Calculated properties

crystal	symmetry	system	functional	result
cubic perovskite AlBiO3	Pm-3m	at 5 GPa	HSE06+D3(BJ)	calculated minimum direct energy gap 2.963 eV
Hg3Sb	No. 47	-	DFT (PBEsol)	enthalpy of formation 0.1 eV/atom
Cs2LuAgI6	No. 225	-	HSE06@PBE	calculated minimum direct energy gap 3.242 eV
Ru9Pt	No. 187	-1.5% (10-10) biaxial strain	PET-MAD-S 1.6 (machine-learned potential)	mean atomic volume 13 Å³ per atom
YSc3In3N7	No. 107	[110], [001] shear strain component = +3.6%	DFT (PBE)	energy relative to the unstrained structure 6.510 meV per atom; stress in shear 4.574 GPa
CeCuZn	No. 44	-	PET-OMat-S (machine-learned potential)	mean atomic volume 19 Å³ per atom
Mn2Ir3Pt3B2	P4mm	-	r2SCAN meta-GGA	mean atomic volume 14 Å³ per atom
ZrTiSe4	No. 119	-	DFT (PBEsol)	electronic density of states near the Fermi level (within about 0.2 eV) 0.261 states/eV per atom